VPtSe₂Te₂ (P3̄m1, #164)
functional: HLE17
average DOS within approximately ±0.2 eV of the Fermi level: 0.565 states/eV per atom
spin polarization near the Fermi level: 62.91 %
max. atomic spin moment ms: 2.249 μ_B